Computed values

With PET-OMat-S (machine-learned potential), we obtain for TaNb₅ [P3̄m1] a C11 of 183.4 GPa, a C12 of 159.4 GPa, a C13 of 169.2 GPa, a C33 of 173.2 GPa, a C44 of 25.07 GPa and a highest Γ-point phonon frequency of the simulation cell of 208.8 cm^-1.
Calculations on WCrNi [Imma] with r²SCAN yield a near-Fermi-level density of states (DOS, window half-width ≈ 0.4 eV) of 1.063 states/eV per atom.